Computed values

Calculations on Fe3P in Fm-3m with r2SCAN yield a density ρ of 7.70 g/cm³, a decomposition energy (negative if stable) of 160 meV atom⁻¹, a cohesive energy of the solid of 4.45 eV/atom and a total DOS at the Fermi energy of 0.59 per eV per atom. In experiments on Fe3P (I-4), the density is 7.21 g/cm³ (X-ray).